First-principles data

hydrogen interstitial near the heterointerface of an amorphous HfO2 film on amorphous SiO2, 2.1 Å into the amorphous SiO2 from interface 1, bonded to 1 O at charge +1, bonded to 1 Hf + 1 Si at charge -1 by DFT-r2SCAN (remark: one site in one model; not converged with the cell's size; its depth differs with its charge; the same calculation in HSE06 missed its lab check) -> transition level above valence band of amorphous HfO2 (+1/-1) 2.93 eV
hydrogen interstitial near the heterointerface of an amorphous HfO2 film on amorphous Al2O3, 1.9 Å into the amorphous Al2O3 from interface 2, bonded to 1 O at charge +1, bonded to 2 Hf at charge -1 by DFT-HSE06 (remark: one site in one model; its depth differs with its charge; this method missed its lab check) -> transition level above valence band of amorphous HfO2 (+1/-1) 3.46 eV, transition level below conduction band of amorphous HfO2 (+1/-1) 2.09 eV, transition level above valence band of amorphous Al2O3 (+1/-1) 3.29 eV, transition level below conduction band of amorphous Al2O3 (+1/-1) 2.15 eV